Formula, System, Functional, Remark, Segregation energy from a substitutional site in bulk NiSi (negative if bound) [eV]
Ni_Si substitutional defect at the (011) twin boundary in MnP-type NiSi, "Si site at 2.0 Å from the GB plane, 1 antisite/0.66 nm²", r²SCAN, not checked against measurements, 0.09